Calculated properties

LAK predicts that rhombohedral In$_{2}$NiCu$_{2}$Ag$_{3}$ (R3m) has a density of states within about 0.2 eV of the Fermi energy of 0.275 states/eV per atom.